First-principles data

Task: estimate the LAK on r²SCAN geometries result for In-site-doped In2O3 (Ia-3) with [Nb]/([Nb] + [In]) = 3.12% (9.5×10²⁰ cm⁻³) (periodic array of neutral dopants, site beside 6 O, at the undoped r2SCAN lattice, site symmetry 2, no spin-orbit coupling) (remark: not checked against measurements; another form is close in energy, and other methods may prefer it).
Answer: mean energy of the lowest Nb d level in the conduction band (above the valence band edge) 3.76 eV, bottom of the lowest Nb d level in the conduction band (above the valence band edge) 3.54 eV, top of the lowest Nb d level in the conduction band (above the valence band edge) 4.16 eV, filling of the lowest Nb d level in the conduction band 1 % and share on Nb of the lowest Nb d level in the conduction band 61 %